## AlCu2Fe6 (space group R-3)
r2SCAN results
magnetic moment: 1.66 μ_B/atom

## Lu3InC (space group Pm-3m)
r2SCAN results
shear modulus: 81.5 GPa
Young's modulus: 190 GPa

## Sr3SnO4 (space group Pa-3)
r2SCAN results
calculated Eg^dir: 2.12 eV

## C26H26O2N10S14 (01-1) (space group P-1)
r2SCAN+rVV10 results
surface energy γ: 0.16 J/m²

## Ag4As3Zr (space group P21/m)
r2SCAN+rVV10 results
volume per atom: 18.2 Å³ per atom

## CFe2SiTb (space group Cmcm)
r2SCAN results
remark: 4f moments left out
largest atom-resolved magnetic moment: 1.85 μ_B
magnetic polarization J: 0.00 T
magnitude of the spin polarisation of the Fermi-level density of states: 0.00 %
energy of the lowest non-ferromagnetic order relative to the ferromagnetic state: -120 meV per magnetic atom

## K2AuBi (space group Cmcm)
HSE06 results
calculated band gap Eg: 1.45 eV

## Al2O6SnZn (space group Pc)
r2SCAN+rVV10 results
formation energy per atom: -2.58 eV per atom

## Mg3RuO5 (space group C2/c)
r2SCAN results
formation energy per atom: -2.28 eV per atom

## As3CoCuMgZn2 (space group R-3m)
r2SCAN+rVV10 results
volume per atom: 16.9 Å³ per atom

## BiGeSe4 (space group P-1)
r2SCAN+rVV10 results
crystal density: 5.87 g cm⁻³
E_hull (compound itself excluded from the hull): 34 meV/atom
cohesive energy: 3.20 eV per atom

## Ca4Ge5O24Sr4Ti3 (101) (space group P1)
r2SCAN results
surface energy γ: 1.32 J/m²

## Ti2Zn3Sn (space group Immm)
r2SCAN results
crystal density: 7.04 g cm⁻³
E_hull (compound itself excluded from the hull): 29 meV/atom
cohesive energy: 3.11 eV per atom
DOS at the Fermi level: 0.43 per eV per atom

## AgAuCuNaS2 (space group Cc)
HSE06 results
magnetic moment: 0.00 μ_B/atom

## B3Co4Fe3Lu2 (10-11) (space group P6/mmm)
r2SCAN results
surface energy γ: 2.61 J/m²

## Fe2GaMnN4 (space group I-42m)
r2SCAN results
volume per atom: 11.2 Å³ per atom

## B2MnOs2 (space group P-3m1), double counting: fixed, kelvin: 600
r2SCAN+DMFT at 600 K with a fixed double counting, paramagnetic results
DMFT gap in the paramagnetic phase: 0.0 eV
largest single-axis instantaneous local moment from dynamical mean-field theory: 3.54 μ_B

## Cr2GeC MAX phase (space group P63/mmc)
r2SCAN results
Young's modulus: 192 GPa
measured: Young's modulus 208 GPa (211 MAX phase)

## Hf2Si3Bi2 (space group P21/c)
r2SCAN+rVV10 results
crystal density: 9.47 g cm⁻³
E_hull (compound itself excluded from the hull): 90 meV/atom
cohesive energy: 5.12 eV per atom
DOS at the Fermi level: 0.33 per eV per atom

## CO7Ta2 (space group P-1)
r2SCAN+rVV10 results
crystal density: 6.56 g cm⁻³
E_hull (compound itself excluded from the hull): 45 meV/atom
cohesive energy: 7.00 eV per atom

## TcTi (110) (space group Pm-3m)
r2SCAN results
surface energy γ: 2.64 J/m²

## CuGaMn2 (space group P4/mmm)
r2SCAN results
magnetic moment: 0.00 μ_B/atom

## KNiO2 (space group C2/m)
r2SCAN results
volume per atom: 17.2 Å³ per atom

## MgSc5Si (space group Cmcm)
r2SCAN results
formation energy per atom: -0.26 eV per atom

## BrCo2N (space group C2)
r2SCAN+rVV10 results
crystal density: 5.81 g cm⁻³
E_hull (compound itself excluded from the hull): 254 meV/atom
cohesive energy: 4.04 eV per atom

## P2ScW (space group P-1)
r2SCAN+rVV10 results
crystal density: 7.22 g cm⁻³
E_hull (compound itself excluded from the hull): 154 meV/atom
cohesive energy: 5.85 eV per atom
DOS at the Fermi level: 0.14 per eV per atom

## AlGeO10Ru2Sr2 (100) (space group P2/c)
r2SCAN results
surface energy γ: 0.99 J/m²

## TiO2 (space group P-31m)
r2SCAN+U results
crystal density: 4.32 g cm⁻³
measured: TiO2 (rutile, P42/mnm): density 4.2 g/cm³

## ORhSe (space group C2/c)
r2SCAN+rVV10 results
remark: the magnetic order is undecided
largest atom-resolved magnetic moment: 0.37 μ_B
magnetic polarization J: 0.07 T
magnitude of the spin polarisation of the Fermi-level density of states: 3 %
energy of the lowest non-ferromagnetic order relative to the ferromagnetic state: 0.0 meV per magnetic atom

## V2Fe2C (space group P4/nmm)
r2SCAN results
formation energy per atom: -0.27 eV per atom

## BN (space group R3m)
HSE06+D3 results
formation energy per atom: -1.37 eV per atom
measured: BN (hexagonal, P63/mmc): formation enthalpy -254.4 kJ/mol (298 K)

## MnScSe12Ti4 (space group P-31m)
r2SCAN+rVV10 results
shear modulus: 23 GPa
Young's modulus: 57 GPa